According to DD-PBE0 on HSE06 geometries, a nearest-neighbor N$_{\mathrm{O}}$–Ti$_{\mathrm{In}}$ pair in bixbyite indium(III) oxide (Ia$\bar{3}$) (charge +1, spin 1/2, on the In site with 6 O at a mean 2.19 Å, about C1 symmetry, nucleus: In with 5 O at 2.09 to 2.20 Å and 1 N at 2.50 Å, 2.5 Å from the atom with the most spin) (remark: this charge is never the stable one) has a quadrupole coupling eQVzz/h of ¹¹⁵In of -105 MHz and a net spin on the atom (in its Voronoi cell) of 0.009 electrons.